Simulation summary

Calculations on fluorine substituting for selenium in Ag2ErSe4Tb (No. 35) (Wyckoff position 4d (0.2, 0, 0.72)) with r2SCAN with HSE06 band edges (remark: further charges may be stable) yield a zero-phonon line for hole capture in charge state -1 of 1.63 eV, a relaxation energy for hole capture in charge state -1 of 0.44 eV, an average vibrational quantum for hole capture by a center of charge -1 of 19 meV, a lower bound on the Huang–Rhys factor S for hole capture in charge state -1 of 23.3, a ΔE_b (classical, nonradiative hole capture, q = -1) of 0.79 eV and a PL peak position for radiative hole capture by the -1 charge state of 1.18 eV.